DFT results

CCSD(T)//ωB97X-D3(BJ) run on the gas-phase dissociation MoHF4 → MoF4 + H (remark: not checked against measurements) finished: dissociation energy at 0 K = 1.81 eV
ωB97M-V//ωB97X-D3(BJ) run on W(NH2)2 → W(NH2) + NH2 (gas phase) (remark: not checked against measurements; a ground state's spin is unsure) finished: dissociation energy at 0 K = 3.84 eV